{"formula": "CuPd2PtO6", "sg": "Cmmm", "xc": "r2SCAN+U", "electronic density of states N(EF) with SO coupling [per eV per atom]": 0.15}